DFT results

| Compound | Space group | System | Method | Remark | Result |
|---|---|---|---|---|---|
| AuAgBr5 | C2/m | - | r²SCAN | - | average nearest-neighbor distance ⟨d_NN⟩ 2.488 Å; a-axis lattice constant 12.36 Å; b-axis lattice constant 5.186 Å; c-axis length 7.829 Å; β (conventional cell) 111.4 °; mean first-shell distance ⟨R⟩ for the Br site 2.496 Å |
| As1 La2 | No. 139 | - | PBEsol | - | E_f -1.0 eV/atom |
| SeOCl2 | P21/m | at 0.5 GPa | r2SCAN+D3(BJ) | - | a-axis lattice constant 4.152 Å; b-axis lattice constant 10.42 Å; c-axis length 4.344 Å; density 2.937 g/cm3; average nearest-neighbor distance ⟨d_NN⟩ 1.927 Å; d_min(Se–first shell) 1.610 Å |
| Al2 Co2 Ge1 | No. 164 | - | LAK | doubtful: it includes the strain energy of another functional's geometry | E_f -0.2 eV/atom |